[r2SCAN] Cu6AuZn intermetallic (P-6m2): formation energy = 0.0 eV per atom
[r2SCAN] potassium copper oxide (K3Cu2O4) (Cmcm): formation energy = -1.2 eV per atom
[r2SCAN] lithium rhodium zirconium oxide (LiRhZrO4) (Imma): formation energy = -2.3 eV per atom
[r2SCAN] lanthanum yttrium platinum germanide (La2YPt3Ge4) (P-4m2): formation energy = -1.0 eV per atom
[r2SCAN] BaMnSi2S6 (C2/c): formation energy = -1.2 eV per atom
[r2SCAN] Mg2Pd8Bi intermetallic (C2/m): formation energy = -0.4 eV per atom
[r2SCAN] BaPd5Bi3 intermetallic (Cmcm): formation energy = -0.5 eV per atom
[r²SCAN+rVV10] potassium uranium plutonium selenide (K2UPu2Se6) (C2/m): formation energy = -1.7 eV per atom